DFT results

## cubic GaInNb<sub>6</sub> (No. 200)
PET-MAD-S 1.6 (machine-learned potential) results
isotropic aggregate V<sub>S</sub>: 2.470 km/s
Θ<sub>D</sub> (elastic): 314.9 K

## monoclinic RhIr<sub>2</sub>CoY<sub>2</sub> (No. 12)
HSE results
isotropic aggregate V<sub>S</sub>: 2.415 km/s
Θ<sub>D</sub> (elastic): 314.9 K

## orthorhombic BiSc<sub>2</sub>Y<sub>2</sub>Te<sub>3</sub> (No. 65)
r²SCAN results
isotropic aggregate V<sub>S</sub>: 2.215 km/s
Θ<sub>D</sub> (elastic): 241.9 K

## tetragonal Cu<sub>4</sub>Zr<sub>4</sub>SiGe<sub>3</sub>As<sub>4</sub> (No. 121)
PET-OMat-S (machine-learned potential) results
isotropic aggregate V<sub>S</sub>: 3.013 km/s
Θ<sub>D</sub> (elastic): 390.5 K

## triclinic Sn<sub>3</sub>Ag<sub>2</sub>SiAs<sub>6</sub> (No. 1)
GGA-PBEsol results
isotropic aggregate V<sub>S</sub>: 1.962 km/s
Θ<sub>D</sub> (elastic): 221.6 K

## tetragonal AuAgRh<sub>2</sub>Ba<sub>4</sub>N<sub>2</sub> (No. 139)
PET-OMat-S (machine-learned potential) results
isotropic aggregate V<sub>S</sub>: 1.952 km/s
Θ<sub>D</sub> (elastic): 219.3 K

## orthorhombic Al<sub>2</sub>ScYO<sub>6</sub> (No. 31)
r²SCAN results
isotropic aggregate V<sub>S</sub>: 5.112 km/s
Θ<sub>D</sub> (elastic): 791.3 K

## orthorhombic InPt<sub>2</sub>Pd<sub>6</sub> (No. 71)
SevenNet-0 (machine-learned potential) results
isotropic aggregate V<sub>S</sub>: 1.640 km/s
Θ<sub>D</sub> (elastic): 218.8 K

## monoclinic In<sub>8</sub>Pt<sub>4</sub>SrBa<sub>3</sub> (No. 8)
SevenNet-l3i5 (machine-learned potential) results
isotropic aggregate V<sub>S</sub>: 1.222 km/s
Θ<sub>D</sub> (elastic): 135.6 K

## FrAgSnCl5F (P1)
GGA-PBEsol results
isotropic aggregate V<sub>S</sub>: 1.041 km/s
Θ<sub>D</sub> (elastic): 110.7 K

## orthorhombic Au<sub>2</sub>RbCsO<sub>2</sub> (No. 71)
GGA-PBEsol results
isotropic aggregate V<sub>S</sub>: 1.231 km/s
Θ<sub>D</sub> (elastic): 140.7 K

## triclinic Pt<sub>3</sub>Co<sub>15</sub>Mo<sub>3</sub>NbTa<sub>2</sub> (No. 1)
PET-OMat-S (machine-learned potential) results
isotropic aggregate V<sub>S</sub>: 3.108 km/s
Θ<sub>D</sub> (elastic): 444.6 K

## triclinic Sc<sub>8</sub>Te<sub>5</sub>S<sub>3</sub>Se<sub>2</sub> (No. 1)
MACE-MPA-0 (machine-learned potential) results
isotropic aggregate V<sub>S</sub>: 2.617 km/s
Θ<sub>D</sub> (elastic): 298.1 K

## orthorhombic Au<sub>3</sub>SrBa (No. 38)
PET-OMAD-S (machine-learned potential) results
isotropic aggregate V<sub>S</sub>: 1.265 km/s
Θ<sub>D</sub> (elastic): 139.3 K

## orthorhombic HgCd<sub>3</sub>SSe<sub>3</sub> (No. 38)
MACE-MPA-0 (machine-learned potential) results
isotropic aggregate V<sub>S</sub>: 1.524 km/s
Θ<sub>D</sub> (elastic): 165.2 K

## Cu2In2TeSeS2 (P1, triclinic)
r²SCAN results
isotropic aggregate V<sub>S</sub>: 2.084 km/s
Θ<sub>D</sub> (elastic): 240.7 K

## Ba3In2As3P (Cm)
SevenNet-0 (machine-learned potential) results
isotropic aggregate V<sub>S</sub>: 1.331 km/s
Θ<sub>D</sub> (elastic): 140.1 K

## FeRu2Sn3 (Imma)
PET-OMat-S (machine-learned potential) results
isotropic aggregate V<sub>S</sub>: 2.692 km/s
Θ<sub>D</sub> (elastic): 331.5 K

## tetragonal MgPb<sub>4</sub>SeS<sub>4</sub> (No. 87)
PET-MAD-S 1.6 (machine-learned potential) results
isotropic aggregate V<sub>S</sub>: 1.799 km/s
Θ<sub>D</sub> (elastic): 202.7 K

## tetragonal ZnBeSiGeAs<sub>4</sub> (No. 82)
GGA-PBEsol results
isotropic aggregate V<sub>S</sub>: 3.156 km/s
Θ<sub>D</sub> (elastic): 380.4 K

## rhombohedral Al<sub>2</sub>Mn<sub>2</sub>V<sub>3</sub> (No. 166)
GGA-PBEsol results
isotropic aggregate V<sub>S</sub>: 4.100 km/s
Θ<sub>D</sub> (elastic): 586.1 K

## La4PdPt3Ge4N4 (I-42m)
PET-OMat-S (machine-learned potential) results
isotropic aggregate V<sub>S</sub>: 2.146 km/s
Θ<sub>D</sub> (elastic): 274.8 K

## Ti2NbC (C2/m)
GGA-PBEsol results
isotropic aggregate V<sub>S</sub>: 3.264 km/s
Θ<sub>D</sub> (elastic): 453.0 K

## RbNaPb2SbAs (Cm)
GGA-PBEsol results
isotropic aggregate V<sub>S</sub>: 1.372 km/s
Θ<sub>D</sub> (elastic): 141.2 K

## Ca5YAg3 (Amm2)
PET-OMat-S (machine-learned potential) results
isotropic aggregate V<sub>S</sub>: 1.752 km/s
Θ<sub>D</sub> (elastic): 188.0 K

## rhombohedral NbTa<sub>2</sub>Se<sub>3</sub> (No. 155)
GGA-PBEsol results
isotropic aggregate V<sub>S</sub>: 2.692 km/s
Θ<sub>D</sub> (elastic): 346.7 K

## orthorhombic Rh<sub>4</sub>CoSrP<sub>2</sub> (No. 71)
r²SCAN results
isotropic aggregate V<sub>S</sub>: 2.810 km/s
Θ<sub>D</sub> (elastic): 379.2 K

## rhombohedral WV<sub>6</sub>O<sub>12</sub> (No. 148)
GGA-PBEsol results
isotropic aggregate V<sub>S</sub>: 3.570 km/s
Θ<sub>D</sub> (elastic): 556.7 K

## hexagonal PtCoNi<sub>6</sub> (No. 187)
EAM (force field) results
isotropic aggregate V<sub>S</sub>: 2.499 km/s
Θ<sub>D</sub> (elastic): 373.7 K

## Mn3CrCo4Ge4 (C2/m)
PET-OMat-S (machine-learned potential) results
isotropic aggregate V<sub>S</sub>: 2.699 km/s
Θ<sub>D</sub> (elastic): 389.6 K

## Al2Si2S5O (Cm)
SevenNet-l3i5 (machine-learned potential) results
isotropic aggregate V<sub>S</sub>: 3.854 km/s
Θ<sub>D</sub> (elastic): 487.3 K

## monoclinic Cu<sub>2</sub>Ni<sub>3</sub>Co<sub>2</sub> (No. 8)
PET-OMat-S (machine-learned potential) results
isotropic aggregate V<sub>S</sub>: 2.967 km/s
Θ<sub>D</sub> (elastic): 443.3 K